We ran r²SCANh on Ag2HgSnSe2S2 in C2 and found that its calculated Eg^dir is 0.67 eV, its theoretical density is 5.99 g/cm^3 and its energy above the lowest-energy combination of other phases is 4 meV atom⁻¹.

We ran DFT (r2SCAN) on AgAs2Pr in Pnma (remark: 4f moments left out) and found that its magnetization M is 0.00 μ_B/atom.

We ran hybrid DFT (HSE06) on F6GePd in R-3 and found that its calculated Eg^dir is 4.36 eV.

We ran r²SCAN+rVV10 on SbSn4Te3(105) in I4/mmm and found that its vacuum work function is 4.40 eV.

When N2Sn3Sr9(0001) in P-3m1 is calculated with DFT (r2SCAN), the surface energy σ is 0.51 J/m^2.

When AlAuY2 in Fm-3m is calculated with r²SCAN, for the best-conducting or the mean polarisation (remark: above a zero of ε1 at 1.13 eV that is too damped to count), the lowest plasmon energy (best-conducting or mean polarization) is 12.00 eV.

We ran DFT (r2SCAN) on N3Zr4 in C2/m and found that its relative spread of the superconducting gap Δk across the Fermi surface in r2SCAN is 48 %, its coherence length ξ of the defect-free superconductor calculated with the r2SCAN functional is 398 nm, its r2SCAN London penetration depth λL in the clean limit is 60 nm, its r2SCAN product λ⟨ω²⟩ of EPC constant and mean square phonon frequency is 612 meV² and its ω_log (r2SCAN) is 27.8 meV.

We ran DFT (r2SCAN) on BeN2Ti4 in Cmcm and found that its shear modulus is 142 GPa and its elastic modulus is 343 GPa.

When CrO6SbZr in P4_2nm is calculated with r²SCAN+U, for one domain at 0 K, the absolute value of the piezoelectric charge constant d33 along the c axis is 1.3 pC/N.

When Nd3FeO6 in Cmc21 is calculated with hybrid DFT (HSE06) (remark: 4f levels left out), the calculated VBM–CBM gap is 4.28 eV.

We ran r²SCAN+U on Co3Li2NbO8(21-30) in P6_3mc (treated as non-magnetic) and found that its surface energy σ is 1.42 J/m^2.

We ran Meep, on PBEsol on CoDySn in Pnma (gap: HSE06, wavelength: 193, period: 100, width: 30, height: 150) and found that its WGP extinction ratio at 193 nm is 18.9 dB and its transmittance of the wire-grid polariser at a wavelength of 193 nm is 30 %.